Computed values

| Crystal | Space group | System | Theory | Remark | Result |
|---|---|---|---|---|---|
| Ir2TiCaGe | I-4m2 | neutral Ti antisite on the Ca site, 25 atoms per supercell | DFT (LDA) | - | electronic DOS in a window of about ±0.4 eV centered on the Fermi energy 0.707 states/eV per atom |
| Sc10Sb3As3 | P-62m | - | DFT-HSE06 | - | electronic DOS in a window of about ±0.4 eV centered on the Fermi energy 0.587 states/eV per atom |
| rock-salt GaN | Fm-3m | Cr substituting for Ga, 1 in 27 | DFT-r2SCAN | - | substitutional energy -1.3 eV |
| CuSr2Ba | R3m | - | mBEEF | - | electronic DOS in a window of about ±0.4 eV centered on the Fermi energy 1.012 states/eV per atom |
| SiN2 | Pa-3 | Cd substituting for Si, 1 in 16 | r²SCAN+rVV10 | - | calculated widest band gap in the vicinity of the Fermi level 4.199 eV; calculated E_LUMO − E_HOMO 0.317 eV |
| ReSc6O12 | R-3 | neutral Sc monovacancy, 38 atoms per supercell | DFT-HSE06 | - | calculated widest band gap in the vicinity of the Fermi level 1.905 eV; calculated E_LUMO − E_HOMO 1.905 eV; total spin magnetic moment of the cell 1 Bohr magnetons |
| Au3Rb2CsAs2 | R-3m | - | PET-OMat-S (machine-learned potential) | - | ΔHf -0.5 eV/atom |
| SnSr4P | P4/mmm | (101) facet, 17.4 Å thin film | r²SCAN+D3(BJ)-ATM+SOC | doubtful: it includes the strain energy of another functional's geometry | surface energy 0.5 J/m^2 |